DFT results

Compound	Space group	Case	Functional	Remark	Result	measured
Li₂LaBiS₄	C2/m	-	vdW-DF	doubtful	orientationally averaged effective hole mass (harmonic average) 0.582 m₀	-
ScYAl₂O₆	Imm2	-	DFT (PBEsol)	-	orientationally averaged effective hole mass (harmonic average) 1.144 m₀	-
Sc₂In₃AlN₆	Cm	-	DFT (PBE)	-	orientationally averaged effective hole mass (harmonic average) 0.478 m₀	-
HgCdC₂O₆	R-3	(0001)-plane biaxial strain: +1.5%	DFT (PBE)	-	orientationally averaged effective hole mass (harmonic average) 1.762 m₀; E_strained − E_unstrained 2.225 meV atom⁻¹; mean in-plane normal stress in the tension-positive convention 1.973 GPa	-
Ga₃P₂As	Imm2	-2.4% strain applied along the [001] axis	DFT (PBE)	-	orientationally averaged effective hole mass (harmonic average) 0.151 m₀; E_strained − E_unstrained 3.476 meV atom⁻¹; stress along the uniaxial loading direction (positive for tension) -2.023 GPa	-
TiO₂	P3₂21	-	DFT (PBEsol)	doubtful	orientationally averaged effective hole mass (harmonic average) 1.633 m₀	TiO2 (anatase, I41/amd): hole mass 0.8 m_e (298 K)
Na₂Be₃S₄	P-6m2	(0001)-plane biaxial strain: -1.2%	DFT (PBE)	doubtful	orientationally averaged effective hole mass (harmonic average) 0.704 m₀	-
TiSiC2	R3m	-0.8% uniaxial strain along [11-20]	GLLB-SC	doubtful	orientationally averaged effective hole mass (harmonic average) 1.317 m₀	-